Calculated properties

1. Cu(111) with adsorbed HfBr4 and no other surface species or termination layer, adsorbed without dissociation, 1.14/nm²: r²SCAN+rVV10 d_min(Hf_ads-Cu_surf) 2.42 Å, d_min(Br_ads-Cu_surf) 2.61 Å, largest Br-Hf bond length change, adsorbed minus free molecule 0.182 Å
2. gaseous BCl3(OMe2)⁻, doublet, in loosely held pieces, anion of: trichloro(dimethyl ether)boron: ωB97X-D3(BJ) net Hirshfeld charge on the B atom 0.10 e, lowest Hirshfeld partial charge on any Cl atom -0.27 e, maximum Hirshfeld partial charge among the Cl atoms -0.26 e, Hirshfeld spin population on the B atom 0.00, Hirshfeld atomic spin population of each Cl 0.00
3. the aqueous cleavage of the Si-O bond of Si(OH)2F-OSiH3 (a cluster model of SiO2) by HO2⁻ (keeping its O-O bond), 3 further explicit waters, etchant at 1 mol/L, associative path: DLPNO-CCSD(T)/CBS//B3LYP-D4 plus ωB97M-V/SMD solvation (remark: this method missed its lab check) ΔG‡(25 °C, largest rise from reactants or any earlier minimum) 72.6 kJ/mol, common logarithm of the transition-state theory (TST) rate per bond per second in 1 molar etchant at 25 °C 0.1
4. a-HfO2 with an OH site density of 6.7 sites/nm², reaction OH* + pyrrole → NC4H4* + H2O, A = 1.19 nm², P = 10 Pa: transition-state theory on r²SCAN+rVV10 (remark: this method missed its lab check on sticking probabilities; an approximate top, which may be no true saddle; one patch of a glass that a learned potential made) Arrhenius activation energy at 250 °C, relative to the adsorbed state 0.49 eV, log10 of the prefactor of the reaction from the adsorbed state in s⁻¹ at 250 °C 11.6, log k (base 10, k in s⁻¹) for the surface reaction from the adsorbed state at 250 °C 6.8, log10 of the rate constant of the reverse reaction in s⁻¹ at 250 °C 10.8, log10 γ (γ = reaction probability per collision) at 250 °C -6.4
5. a-SiO2 with an OH site density of 4.1 sites/nm², reaction O-[C3H9Si]* + InCp → O-In* + [C3H9Si]C5H5 (InCp = (cyclopentadienyl)indium) at a full inhibitor layer of (dimethylamino)trimethylsilane (bound by SiMe3(NMe2) + H* → SiC3H9* + C2H7N; 2.8 per nm²), A = 1.45 nm², P = 10 Pa: transition-state theory on r²SCAN+rVV10 (remark: not checked against measurements; one patch of a glass that a learned potential made; the slab has a lower form; with estimated vibrations) log10 of the prefactor of the reaction from the adsorbed state in s⁻¹ at 250 °C 13.1, log k (base 10, k in s⁻¹) for the surface reaction from the adsorbed state at 250 °C -10.3
6. LaPdSb (#194), crystal structure from r2SCAN: r²SCAN + Boltzmann transport with a constant mean free path (remark: this method missed its lab check; without dispersion, so weakly bound layers or chains may lie too far apart; its Fermi surface is small, so slight doping could change this greatly; the bands' parts of the mean Hall coefficient nearly cancel, so unequal scattering could change even its sign; so anisotropic that a polycrystal's value can lie far from the mean) effective carrier density derived from the magnitude of the averaged Hall coefficient at 295 K 0.493 ×10²² cm⁻³, Hall mobility μ_H at 295 K per nanometer of mean free path 0.843 cm²/(V s)
7. AlN, N-site C (CN), μ_tot(q = +3) = 0 μB, μ_tot(q = +2) = 1 μB: DD-r²SCAN + one-dimensional multiphonon theory with HSE06 coupling (remark: one charge is never the lowest (negative U); a lower electronic state was found; the spin is unsure; the repulsion is overstated; such values missed their lab check badly, and real capture can be far faster) σ_p (direct multiphonon, 300 K, q = +2) 6.8e-24 cm²
8. amorphous In-Ga-Zn-O (In:Ga:Zn = 4:1:1), O atom (bonded to 3 In and 1 Ga at 2.03 to 2.39 Å), quenched structure 4, no defects: LAK on r²SCAN geometries (remark: such values missed their lab check; a learned potential made the glass) C_Q(¹⁷O) 1.41 MHz
9. clean (110) surface of molybdenum, reaction Mo(CO)6 → Mo(CO)5* + CO* at a full inhibitor layer of ethanethiol (bound by EtSH → C2H5S* + ½ H2; 5.9 per nm²), less one molecule per cell,, A = 1.54 nm², P = 10 Pa: transition-state theory on r²SCAN+rVV10 (remark: not checked against measurements; from a constrained structure, not a true saddle; the inhibitors move aside, over an unknown barrier; the top may be a constrained point on the way into the layer; with estimated vibrations) log10 of the prefactor of the reaction from the adsorbed state in s⁻¹ at 250 °C 10.8, log k (base 10, k in s⁻¹) for the surface reaction from the adsorbed state at 250 °C -2.3
10. a shorted capacitor of tetragonal (P4mm) PbTiO3 (001) between Pt(001) electrodes, 17 cation planes thick, ending in PbO, fcc Pt strained to fit the film, abrupt single-domain model, with Sr in place of all the outermost cations at its top interface, polarized toward the top interface: LDA on r²SCAN+rVV10 geometries (remark: not checked against measurements; carriers spilled into the film in r2SCAN+rVV10, so barriers and fields reflect a pinned band edge, not the interface) out-of-plane electric field in the film (negative when opposite to the polarization) -3.8 MV/cm
11. isolated system of one neutral hydrogen atom and one neutral tungsten atom, lowest electronic state found, classical scattering, repulsive part of the potential, vs. center-of-mass energy: scalar-relativistic MP2 (remark: not checked against measurements) momentum-transfer cross section at 100 eV 1.18 Å²
12. gas-phase dissociative electron attachment e⁻ + Zr(OEt)4 → Zr(OEt)3⁻ + OEt: B2GP-PLYP-D3(BJ)//ωB97X-D3(BJ) (remark: not checked against measurements; a structure keeps a stray imaginary mode) thermochemical reaction threshold ΔE(0 K) 4.63 eV
13. glassy InGaZnO4, O atom (bonded to 1 In, 1 Ga and 1 Zn; 3.58 Å from the defect) at interstitial H (charge +1; as a hydroxyl; nearest metals Zn at 2.5 Å, Zn at 2.5 Å, In at 2.6 Å, In at 2.8 Å and In at 3.1 Å): LAK on r²SCAN geometries (remark: such values missed their lab check; a learned potential made the glass; includes a lasting rearrangement of the glass; the sign means little, as η is near 1) C_Q(¹⁷O) 4.77 MHz
14. gas-phase abstraction Ir(EtCp)(cod) + CH3 → Ir(cyclo[C(CHCH3)CHCHCHCH])(cod) + CH4, cod: 1,5-cyclooctadiene: transition-state theory with Eckart tunneling on PW6B95-D3(BJ)//ωB97X-D3(BJ) (remark: not checked against measurements) base-10 logarithm of the limiting high-pressure rate constant k_∞ in cm³ molecule⁻¹ s⁻¹ at 100 °C -16.6, base-10 logarithm of the limiting high-pressure rate constant k_∞ in cm³ molecule⁻¹ s⁻¹ at 200 °C -16.0, base-10 logarithm of the limiting high-pressure rate constant k_∞ in cm³ molecule⁻¹ s⁻¹ at 300 °C -15.6, base-10 logarithm of the limiting high-pressure rate constant k_∞ in cm³ molecule⁻¹ s⁻¹ at 400 °C -15.2
15. Al3Sc (#221), Al-site Ar (ArAl): r²SCAN (remark: not checked against measurements) formation energy relative to the most stable Ar site in the extreme Al-rich limit, where a native defect has zero formation energy 1.88 eV, formation energy relative to the most stable Ar site in the extreme Sc-rich limit, where a native defect has zero formation energy 0.00 eV, relative formation energy of Ar (most stable site = 0) at chemical potentials midway between the two limits 0.15 eV
16. Si, Sn–H complex (Sn_Si–H_i), charge -1, C3v symmetry, local vibrational mode: the 2nd highest of 2, a bend or wag of H across its bond to Si, 2-fold degenerate: RPBE at r²SCAN's lattice harmonic wavenumber for a supercell of 64 lattice sites with single-k-point sampling 764 cm^-1
17. HfNi3 (#194), crystal structure from r2SCAN: r²SCAN ⟨v_F⟩ 4.10 ×10⁵ m/s
18. α-Al2O3 (R-3c), Ge on Al's site, charge -1, no free-carrier scattering, 1e20 defects/cm³, 300 K, relaxation-time approximation: HSE06 (partly with r²SCAN force constants) + T-matrix and Boltzmann transport (remark: the same calculation in r2SCAN missed its lab check on dopants that give free carriers; the defect's scattering is probably a little low) frequency below which phonons carry 50% of the heat 4.2 THz, phonon mean-free-path threshold below which 50% of heat conduction occurs 43 nm
19. the gas-phase dissociative electron attachment e⁻ + InH(NMe3) → In(NMe3)⁻ + H: PBE0-D3(BJ)//ωB97X-D3(BJ) (remark: not checked against measurements) thermochemical reaction threshold ΔE(0 K) 2.34 eV
20. 4H-SiC, P–vacancy complex (PSi–VSi), 4H polytype, charge -2, spin 1/2, on the hexagonal site of Si and the quasi-cubic site of Si, about C1 symmetry, nucleus: C with 3 Si at 1.78 to 1.79 Å, 3.38 Å from the atom with the most spin: PBEsol on HSE06 geometries isotropic HFCC for ¹³C 33.0 MHz, ¹³C anisotropic hyperfine parameter b (A∥ = a + 2b) 18.4 MHz, N↑ − N↓ in the atom's Voronoi cell 0.208 electrons
21. reaction CH2CCH2* + O* → CH2CCH* + OH* on the Ir(111) surface: rev-vdW-DF2 C–H distance in the transition state, breaking bond 1.46 Å, r(H···O) of the newly forming bond in the transition structure 1.15 Å, absolute value of the transition-state imaginary frequency, frozen slab 1126 cm^-1, Bader charge on the adsorbate in the transition state (net) -0.82 e, E_ZPE(TS) − E_ZPE(IS) -0.16 eV
22. CuAu-I ordered InGaAs2 (P-4m2), Ga on As's site, net spin 0 μB at charge 0 and 1 μB at charge -1: DD-r²SCAN (remark: such values missed their lab check) ΔE_rel at q = 0, initial geometry q = -1 0.18 eV, electron–phonon coupling strength (Huang–Rhys factor) in charge state 0, from the geometry of charge state -1 18, effective mode energy in charge state 0, one-dimensional 0/-1 configuration coordinate 9 meV, ΔE_rel at q = -1, initial geometry q = 0 0.23 eV, electron–phonon coupling strength (Huang–Rhys factor) in charge state -1, from the geometry of charge state 0 21, effective mode energy in charge state -1, one-dimensional 0/-1 configuration coordinate 10 meV
23. Ga-doped zinc-blende AlN (16.7% of cations replaced), zero pressure, one Al40Ga8N48 SQS: r²SCAN+rVV10 cell volume normalized per cation site 21.09 Å3
24. gas-phase dissociative electron attachment e⁻ + TiCpH3 → TiH3⁻ + Cp: r²SCAN-D4//ωB97X-D3(BJ) (remark: not checked against measurements) thermochemical reaction threshold ΔE(0 K) 2.84 eV
25. electron-induced loss of a singly charged oxygen cation from gas-phase TeO(OH) leaving neutral Te(OH) and 2 free electrons: CCSD(T)//ωB97X-D3(BJ) (remark: not checked against measurements) thermochemical reaction threshold ΔE(0 K) 17.36 eV
26. interstitial F in a stack of amorphous SiO2 between TiN(001) electrodes with 1.7 extra O per nm², 2.0 Å from the outermost atomic plane of the electrode at interface 1, 8.6×10¹³ cm⁻²: GGA-PBEsol (remark: one site in one model) Bader electrons gained by the electrode from the defect -0.68, Bader charge of the F atom -0.82 e
27. the reaction COOH* → CO2* + H* on Co(0001): rev-vdW-DF2 (remark: this method missed its lab check) forward activation barrier from the adsorbed reactant 0.99 eV
28. bare Ru(0001), reaction EtOH → OEt* + H* (by O-H scission; EtOH = ethanol), 1.01 nm² cell, gas at 10 Pa: transition-state theory on rev-vdW-DF2//r²SCAN+rVV10 (remark: this method missed its lab check on sticking probabilities; with estimated vibrations) log k (base 10, k in s⁻¹) for the surface reaction from the adsorbed state at 250 °C 8.0
29. gas-phase ion-pair formation e⁻ + ZrF(NMe2)2 → ZrF(NMe2)⁺ + NMe2⁻ + e⁻: ωB97M-V//ωB97X-D3(BJ) (remark: not checked against measurements) thermochemical reaction threshold ΔE(0 K) 9.60 eV
30. bulk crystalline AgCl (Fm-3m), etch reaction AgCl(s) + SMe2(g) → AgCl(SMe2)(g): r²SCAN+rVV10 total reaction energy per atom removed 0.95 eV
31. [SnCl4(H2O)2](aq), octahedrally coordinated, singlet spin state: B3LYP-D4/C-PCM with no outer waters highest ν_harm 3774 cm^-1
32. gaseous SnCl2(NMe3), name: dichloro(trimethylamine)tin: ωB97X-D3(BJ) zero-point energy 3.437 eV